At the PBE0@PBE level, the (110) surface of antifluorite K2PtCl6 (3.4-Å-thick slab) shows a calculated min. direct gap of 4.488 eV.
At the DFT-PBEsol level, cobalt substituting for copper in Cu3Sn (P6_3/mmc, No. 194) (doped with 16.7% cobalt) shows a lattice parameter a of 5.436 angstrom, a unit cell dimension c of 4.262 angstrom, an average distance from the dopant site to its 12 nearest neighbors of 2.662 angstrom and a relative variation of the volume per atom of -2.669 %.
According to HSE06@PBE, a neutral S vacancy in WMoSTe3 (P3m1) (24-atom cell) has a calculated maximum bandgap in the neighbourhood of the Fermi energy of 0.509 eV and a calculated energy gap between occupied and unoccupied states of 0.509 eV.
According to MACE-MPA-0 (machine-learned potential), a neutral niobium-on-lithium antisite in ilmenite-type LiNbO3 (pure-element reservoirs, 40-atom supercell) has an E_form of 1.83 eV.
At the HSE06@PBE level, the (11-20) surface of MgZn2Te3 (P3m1, No. 156) (4.4-Å-thick slab) shows an ionisation energy of 6.05 eV.
According to DFT (LDA), Sr2MgReO6 (Fm-3m, No. 225) has a largest on-site spin moment of 0.000 μB.
According to DFT-PBEsol, the (010) surface of WMoC (Pna2_1, No. 33) (12.2-Å-thick slab) has a density of electronic states g(E) within roughly 0.2 eV on either side of the Fermi level of 0.588 states/eV per atom.
At the revPBE+D3(BJ) level, Zn2GaAl3O8 (R-3m) shows a calculated maximum bandgap in the neighbourhood of the Fermi energy of 3.714 eV and a calculated energy gap between occupied and unoccupied states of 3.714 eV.